Computed values

* Ga dopant on the Al sublattice at the (101̄0)-plane 180° domain wall in wurtzite AlN, the zigzag inversion boundary IDB*, charge 0, one defect per 185 Å² of wall, wall moving held flat: HSE06 on r²SCAN+rVV10 geometries (remark: not checked against measurements) energy barrier for the DW to step through the point defect, easy direction of motion 5.989 eV, Eb (wall step through the defect, harder direction) 6.006 eV, overall barrier to wall passage through the defect, lower-barrier direction 6.052 eV, maximum cumulative energy rise as the domain wall passes the defect, harder direction 6.053 eV, barrier to domain-wall motion in the defect-free reference, same wall area 5.947 eV